Simulation summary

compound	space group	system	functional	remark	result
tetragonal Ca-Ir-Zn compound CaIrZn3	P4/nmm, tetragonal	dilute Fe impurity	r²SCAN	it replaces Zn; with a chemical potential of -0.19 eV for the replaced atom	E_sol relative to the pure solute element 0.92 eV
tetragonal strontium nickel germanide SrNiGe3	I4mm, tetragonal	dilute boron incorporated on the germanium sublattice	r²SCAN	with a chemical potential of -0.12 eV for the replaced atom	E_sol relative to the pure solute element 1.71 eV
L12 Al3Sc	-	dilute Ga impurity	r²SCAN	it replaces Al; with a chemical potential of -0.33 eV for the replaced atom	E_sol relative to the pure solute element -0.40 eV
W2C	P-31m	dilute Ru solute	r²SCAN	it replaces W; with a chemical potential of 0.0 eV for the replaced atom	E_sol relative to the pure solute element 0.56 eV
rhombohedral Al8C3N4	R-3m, rhombohedral	dilute Si impurity	r²SCAN	it replaces Al; with a chemical potential of -0.39 eV for the replaced atom	E_sol relative to the pure solute element -1.85 eV
α-Ti	-	dilute Mn impurity	r²SCAN	it replaces Ti	E_sol relative to the pure solute element 0.07 eV; dissolution energy at saturation 0.32 eV; ΔV on adding the solute -2.7 Å³ per solute atom; impurity magnetic moment 3.7 μB
Sr2CoScAsO3	P4/nmm	dilute Al solute	r²SCAN	it replaces Sc; with a chemical potential of -4.69 eV for the replaced atom	E_sol relative to the pure solute element -3.58 eV
ScPtZn	Cmcm	dilute Sn solute	r²SCAN	it replaces Sc; with a chemical potential of -1.69 eV for the replaced atom	E_sol relative to the pure solute element -0.25 eV
δ-AuSn	-	dilute W impurity	r²SCAN	it replaces Au; with a chemical potential of -0.21 eV for the replaced atom	E_sol relative to the pure solute element 2.14 eV
Ti2AlN	P63/mmc	dilute La solute	r²SCAN	it replaces Al; with a chemical potential of -0.78 eV for the replaced atom	E_sol relative to the pure solute element 2.21 eV
Cu3Al	Pmmn	dilute Bi solute	r²SCAN	it replaces Al; with a chemical potential of -0.69 eV for the replaced atom	E_sol relative to the pure solute element 1.85 eV
CrB-type SiZr	-	dilute P impurity	r²SCAN	it replaces Si; with a chemical potential of -1.24 eV for the replaced atom	E_sol relative to the pure solute element -1.48 eV
orthorhombic Ce-Zn compound CeZn3	Pnma, orthorhombic	dilute Al impurity	r²SCAN	it replaces Zn; with a chemical potential of -0.3 eV for the replaced atom	E_sol relative to the pure solute element -0.70 eV
hexagonal W-Co compound WCo3	P-6m2, hexagonal	dilute As impurity	r²SCAN	it replaces W; Another defect let the crystal relax to a form that is 4 meV per atom lower, so the crystal may be unstable, though in a metal so small a gain may come from the sampling of k-points; with a chemical potential of 0.0 eV for the replaced atom	E_sol relative to the pure solute element -1.81 eV
Zr2Si	I4/mcm	dilute C solute on Si's site	r²SCAN	with a chemical potential of -2.48 eV for the replaced atom	E_sol relative to the pure solute element 0.17 eV
orthorhombic Sr-Pd-In compound SrPdIn2	Cmcm, orthorhombic	dilute Au impurity	r²SCAN	it replaces Pd; with a chemical potential of -0.93 eV for the replaced atom	E_sol relative to the pure solute element -0.63 eV
orthorhombic palladium telluride Pd3Te2	Cmcm, orthorhombic	dilute Al impurity	r²SCAN	it replaces Te; with a chemical potential of -0.46 eV for the replaced atom	E_sol relative to the pure solute element -1.41 eV
L10 CoPt	-	dilute Sn impurity	r²SCAN	it replaces Co; with a chemical potential of -0.1 eV for the replaced atom	E_sol relative to the pure solute element -0.44 eV
monoclinic magnesium zirconium nitride MgZr5N6	C2/m, monoclinic	dilute boron incorporated on the nitrogen sublattice	r²SCAN	with a chemical potential of -2.79 eV for the replaced atom	E_sol relative to the pure solute element 0.25 eV
Cu3Sn	P63/mmc	dilute Au solute	r²SCAN	it replaces Sn; with a chemical potential of 0.0 eV for the replaced atom	E_sol relative to the pure solute element -0.21 eV
Ca2RuO4	P21/c	dilute Si solute	r²SCAN	it replaces Ru; with a chemical potential of -0.4 eV for the replaced atom	E_sol relative to the pure solute element -5.34 eV
orthorhombic nickel palladium telluride NiPd2Te2	Ibam, orthorhombic	dilute Si impurity	r²SCAN	it replaces Te; with a chemical potential of -0.4 eV for the replaced atom	E_sol relative to the pure solute element -0.61 eV
orthorhombic yttrium rhodium silicide Y3Rh2Si3	Cmcm, orthorhombic	dilute Fe impurity	r²SCAN	it replaces Rh; with a chemical potential of -1.49 eV for the replaced atom	E_sol relative to the pure solute element 0.18 eV
CaLaCo4B4	P4/mmm	dilute Mn solute	r²SCAN	it replaces Co; with a chemical potential of -0.12 eV for the replaced atom	E_sol relative to the pure solute element 0.68 eV
AlCNb2 MAX phase	-	dilute Bi impurity	r²SCAN	it replaces Al; with a chemical potential of -0.49 eV for the replaced atom	E_sol relative to the pure solute element 0.89 eV
cubic molybdenum cobalt nitride Mo3Co2N	P4_132, cubic	dilute Ge impurity	r²SCAN	it replaces Co; with a chemical potential of 0.0 eV for the replaced atom	E_sol relative to the pure solute element -0.73 eV
orthorhombic GeSi3Ti2	C222_1, orthorhombic	dilute P impurity	r²SCAN	it replaces Ge; with a chemical potential of 0.0 eV for the replaced atom	E_sol relative to the pure solute element -0.73 eV
KSbO3-type Ir3La3O11	-	dilute Al impurity	r²SCAN	it replaces Ir; with a chemical potential of -0.71 eV for the replaced atom	E_sol relative to the pure solute element -5.98 eV
cubic Mn-Co-Al compound Mn2CoAl	F-43m, cubic	dilute As impurity	r²SCAN	it replaces Al; with a chemical potential of -0.56 eV for the replaced atom	E_sol relative to the pure solute element 0.26 eV
hexagonal ZrP	P63/mmc	dilute Cu solute	r²SCAN	it replaces Zr; with a chemical potential of -2.98 eV for the replaced atom	E_sol relative to the pure solute element 0.56 eV
AlB2-type B2Mg	-	dilute Mo impurity	r²SCAN	it replaces Mg; with a chemical potential of -0.22 eV for the replaced atom	E_sol relative to the pure solute element -1.29 eV
orthorhombic dysprosium iron carbide DyFeC2	Amm2, orthorhombic	dilute Sc impurity	r²SCAN	it replaces Dy; with a chemical potential of -1.29 eV for the replaced atom	E_sol relative to the pure solute element -0.79 eV